With ωB97M-V//ωB97X-D3(BJ), we obtain for gaseous BH(OMe) (name: hydrido(methoxo)boron) a B 2p share of the extra electron's orbital in the relaxed anion of 53 %, a B 2s share of the extra electron's orbital in the relaxed anion of 26 %, a H 1s share of the extra electron's orbital in the relaxed anion of 5 %, a O 2p share of the extra electron's orbital in the relaxed anion of 4 %, a share of the extra electron's orbital in the relaxed anion that lies outside the free atoms' occupied shells of 11 % and a root-mean-square radius of the extra electron's orbital in the relaxed anion of 1.9 Å.